First-principles data

| Crystal | Symmetry | System | Method | Result |
|---|---|---|---|---|
| Au2CuSn | #123 | - | HSE | density of states within about 0.2 eV of the Fermi level 0.261 states/eV per atom; mean Fermi velocity 12.22 10⁵ m/s |
| Ga7P4Sb3 | #160 | +1.5% biaxial strain in the (11-20) plane | r²SCAN | lattice constant a 4.101 Å; lattice constant c 70.91 Å; density 4.770 g/cm³; mean distance to the nearest neighbour 2.447 Å; shortest distance from Sb to its first shell of neighbours 2.569 Å; longest distance from Sb to its first shell of neighbours 2.692 Å |